First-principles data

## rubidium ozonide [P2_1/c]
HSEsol results
energy of formation: -0.60 eV/atom

## HfSe5 [Cmcm]
r2SCAN+rVV10 results
energy of formation: -0.75 eV/atom

## lanthanum arsenate [I4_1/amd]
DFT-r2SCAN results
energy of formation: -2.59 eV/atom
experiment: LaAsO4 (P21/c): formation enthalpy = -1556.9 kJ/mol (298 K)

## Pt3Cu3Al2 [Pmmm]
DFT-PBEsol results
energy of formation: -0.59 eV/atom

## wurtzite AlN [P63mc]
DFT-r2SCAN results
energy of formation: -1.64 eV/atom
experiment: formation enthalpy = -318 kJ/mol, or -1.648 eV/atom (hexagonal, 298 K)

## La3CS2 [C2/m]
DFT-r2SCAN results
energy of formation: -1.73 eV/atom

## cesium hydrosulfide [I4/m]
DFT-r2SCAN results
energy of formation: -0.94 eV/atom
experiment: CsSH (Pm-3m): formation enthalpy = -263 kJ/mol, or -0.909 eV/atom (298 K)

## Y4CoCu3 [Pm]
DFT-r2SCAN results
energy of formation: -0.19 eV/atom

## CeIr2P2 [P4/nmm]
DFT-r2SCAN results
energy of formation: -1.15 eV/atom

## Fe4CoAl2 [R-3m]
DFT-r2SCAN results
energy of formation: -0.21 eV/atom

## painite (CaAl9ZrO15(BO3))
DFT-r2SCAN results
energy of formation: -3.33 eV/atom

## kyawthuite (BiSbO4) [C2/c]
r2SCANh results
energy of formation: -1.50 eV/atom

## CeZr7O16 [P-4m2]
DFT-r2SCAN results
energy of formation: -3.70 eV/atom

## BaSrHfZrO6 [F-43m]
r2SCAN+rVV10 results
energy of formation: -3.66 eV/atom

## SnP2S6 [R3]
r2SCAN+rVV10 results
energy of formation: -0.37 eV/atom

## alpha-dibismuth trimolybdenum dodecaoxide
DFT-HSE06 results
energy of formation: -1.72 eV/atom

## KBa2LaF8 [I4/mmm]
DFT-r2SCAN results
energy of formation: -4.11 eV/atom

## grossite calcium dialuminate
r2SCAN0 results
energy of formation: -3.38 eV/atom
experiment: formation enthalpy = -3992.8 kJ/mol (298 K)

## galena (PbS) [Fm-3m]
rev-vdW-DF2 results
energy of formation: -0.60 eV/atom
experiment: formation enthalpy = -100.4 kJ/mol (298 K)

## ordered GaSe0.5S0.5 [Pnma]
r2SCAN+rVV10 results
energy of formation: -0.72 eV/atom

## Y4Ni2InB6 [R-3m]
DFT-r2SCAN results
energy of formation: -0.59 eV/atom

## LaCuAsO [P4/nmm]
DFT-HSE06 results
energy of formation: -1.83 eV/atom

## hexagonal Sb2Te
r2SCAN+rVV10 results
energy of formation: -0.07 eV/atom

## orthorhombic iron disulfide
r2SCAN+rVV10 results
energy of formation: -0.57 eV/atom
experiment: formation enthalpy = -169.4 kJ/mol (marcasite, 298 K)